First-principles data

Within DFT (r2SCAN), thin SiC layer, melted and quenched, on top of an fcc-Rh(111) surface (areal atomic density of layer 44 nm⁻², 2 samples averaged, 100 Å² periodic surface cell) (remark: a learned potential made the layer) is found to have an average interfacial Rh-Si bond length (added atoms to substrate) of 2.40 Å.